H₃PO₄-mediated Si–N bond scission in the SiCN model cluster Si(CH₃)(NH₂)₂-NHSiH₃ in water, 3 added explicit waters, c(etchant) = 1 mol/L, along the associative path
functional: PBE0-D3(BJ)/SMD//B3LYP-D4
remark: this method missed its lab check
Gibbs energy of the third intermediate relative to the separated reactants (adduct, 25 °C): -24.7 kJ/mol
Gibbs energy of the fourth transition state relative to the separated reactants (2 H transfers, 25 °C): -21.2 kJ/mol
Gibbs energy of the fourth intermediate relative to the separated reactants (adduct, 25 °C): -45.8 kJ/mol
Gibbs energy of the fifth transition state relative to the separated reactants (Si-N breaks, 25 °C): -28.9 kJ/mol
Gibbs energy of the product complex relative to the separated reactants (25 °C): -89.5 kJ/mol

Si(111), with one H on each top Si atom, etch step (*Si)GeH2Cl + HCl(g) → *SiH + GeH2Cl2(g) (HCl breaking the last Ge-Si back bond), 1.15 nm² cell
functional: HSE06-D3(BJ)//r2SCAN+rVV10 with a CCSD(T) cluster correction
remark: r2SCAN+rVV10 missed its lab check on barriers
activation barrier (from the adsorbed state): 2.12 eV
transition-state energy (relative to the separated reactants): 1.88 eV
reverse barrier (from the adsorbed products): 2.21 eV

NH₂/NH-terminated amorphous Si₃N₄ (4.3 NH₂/nm², 4.3 NH/nm²), reaction [C5H7O2]* + TiCl4 → Cl* + [C5H7O2]TiCl3 at a full inhibitor layer of acetylacetone (enol) (bound by Hacac + NH2* → C5H7O2* + NH3; 3.4 per nm²), less one molecule per cell,, in-plane cell area 1.16 nm², pressure of the gas 10 Pa
functional: transition-state theory on ωB97M-V//r2SCAN+rVV10
remark: not checked against measurements; its edge-sharing tetrahedra may be unusually reactive; one patch of a glass that a learned potential made; the slab has a lower form; with estimated vibrations
log10 of the net rate per site in s⁻¹, ignoring competing reactions (150 °C): -20.3
log10 of the net rate per site in s⁻¹, ignoring competing reactions (250 °C): -16.7
log10 of the net rate per site in s⁻¹, ignoring competing reactions (350 °C): -14.2

aqueous hydrolysis of the germanium model compound GeH₂(GeH₃)-GeH₃ at the Ge-Ge bond, +3 explicit H2O, pure H2O, direct, no adduct
functional: LC-ωPBE-D3(BJ)/SMD//B3LYP-D4
remark: this method missed its lab check; no saddle was found, so a constrained structure stands in for it
Gibbs energy of the first transition state relative to the separated reactants (Ge-O forms and Ge-Ge breaks, 25 °C): 185.7 kJ/mol

gas-phase reaction Ti(OMe)4(PMe3) → Ti(OMe)4 + PMe3
functional: r2SCAN-D4//PBE0-D3(BJ)
remark: not checked against measurements
bond dissociation enthalpy at 298 K: 36.3 kJ/mol

SiH₂ on the Si/Ti-terminated C54 TiSi₂(131) surface (a < b < c setting)
functional: r2SCAN+rVV10//rev-vdW-DF2
remark: the same calculation in rev-vdW-DF2 missed its lab check
formation energy (against SiH4(g) and H2(g)): -1.40 eV

polar orthorhombic (Pca21) Hf0.5Zr0.5O2 with S on 3.12% of the anion sites, zero stress, single Hf₁₆Zr₁₆O₆₂S₂ SQS, single domain, axis 1 ∥ long axis, axis 3 ∥ P (fluorite reference)
functional: HSE06 hybrid DFT
remark: not checked against measurements
piezoelectric constant d33: -2.2 pm/V
piezoelectric constant d31: -3.2 pm/V
piezoelectric constant d32: -2.4 pm/V
piezoelectric constant d15: -3.2 pm/V
piezoelectric constant d24: 7.6 pm/V
piezoelectric constant d33,f of a clamped film (along c): -3.90 pm/V

amorphous In-Ga-Zn oxide (In:Ga:Zn = 5:1:3), Zn atom (bonded to 4 O; 3.27 Å from the defect) at interstitial H (charge +1; as a hydroxyl; nearest metals Zn at 2.6 Å, In at 2.8 Å, Zn at 2.8 Å, In at 2.9 Å and Ga at 3.0 Å)
functional: r2SCAN meta-GGA
remark: such values missed their lab check; a learned potential made the glass; includes a lasting rearrangement of the glass
quadrupole coupling C_Q of ⁶⁷Zn: 28.5 MHz
field-gradient asymmetry η: 0.80

SiH2I2 adsorbed on bare amorphous InGaZnO4, coverage 0.86 per nm², reacted: split into SiH2I (on O) and I (on Zn), 1 I-Si bond opened
functional: RPBE-D3//r2SCAN+rVV10
remark: not checked against measurements; one small patch, and a learned potential made the glass; other products may be lower
reactive adsorption energy from the gas (negative if exothermic): -2.79 eV

tetragonal HfO₂ in P42/nmc with La at 6.25% and Gd at 6.25% of the cation sites and O vacancies at 3.12% of the O sites for charge neutrality, σ = 0, single SQS configuration, Hf₂₈La₂Gd₂O₆₂
functional: DFT-LDA
remark: the same calculation in r2SCAN+rVV10 missed its lab check; the tetragonal cell is distorted, and is tetragonal only on average
mean static permittivity (at fixed strain): 31.3
lowest principal static permittivity (at fixed strain): 23.1
middle principal static permittivity (at fixed strain): 32.7
highest principal static permittivity (at fixed strain): 38.1

the reaction SiCl2F2* → SiCl2F* + F* on Si-terminated TaSi2(10-12)
functional: rev-vdW-DF2
remark: this method missed its lab check; the saddle is mainly another motion than the bond's breaking
activation barrier from the adsorbed reactant: 0.69 eV
energy of the transition state relative to the gas-phase reactant: 0.36 eV

Sc adatom on the CrB-type ScSi(001) surface with mixed Sc/Si termination, ideal truncation of the bulk crystal
functional: PBEsol + transition-state theory with r2SCAN vibrations
remark: the same calculation in r2SCAN missed its lab check on pure metals' adatoms; uses lower magnetic states in which it wasn't relaxed
log10 of the defect's own diffusion coefficient in cm²/s at 300 °C (across [100]): -18.0
log10 of the surface mass-transport diffusivity δD in cm³/s at 100 °C (across [100], stoichiometric crystal): -54.1
log10 of the surface mass-transport diffusivity δD in cm³/s at 300 °C (across [100], stoichiometric crystal): -38.3
log10 of the surface mass-transport diffusivity δD in cm³/s at 400 °C (across [100], stoichiometric crystal): -33.9

hexagonal La2O3 [P-3m1], Nb on La's site
functional: HSE06 hybrid DFT
zero phonon line (hole capture at charge +1): 3.81 eV
relaxation energy (hole capture at charge +1): 1.26 eV
mean phonon energy (hole capture at charge +1): 60 meV
lower bound on the Huang Rhys factor (hole capture at charge +1): 21.0
classical barrier to nonradiative capture (hole capture at charge +1): 1.29 eV
emission peak if radiative (hole capture at charge +1): 2.55 eV

an N vacancy near the interface of Al2O3 on GaN(0001), 6.2 Å into the GaN from interface 2, the N face, (000-1), of GaN against Al2O3, total charge +2, reaction: H in the N vacancy → the vacancy + H on a nearby anion
functional: HISS
remark: one path at one site in one model; the products have a lower arrangement; not checked against measurements
reverse barrier: 1.08 eV
reaction energy (final less initial state): 1.49 eV

gaseous MgH(NHMe)⁻, doublet, anion of: hydrido(methylamido)magnesium
functional: ωB97X-D3(BJ)
zero-point energy: 1.541 eV
lowest harmonic wavenumber: 134 cm-1
highest harmonic wavenumber: 3573 cm-1

zinc-blende GeSi, Si self-interstitial, ordered alloy, ground-state structure in each charge state
functional: HSE06 hybrid DFT
remark: not checked against measurements
lowest principal value of the elastic dipole (positive if it expands the crystal) (charge 0): 3.6 eV
middle principal value of the elastic dipole (positive if it expands the crystal) (charge 0): 6.4 eV
highest principal value of the elastic dipole (positive if it expands the crystal) (charge 0): 13.9 eV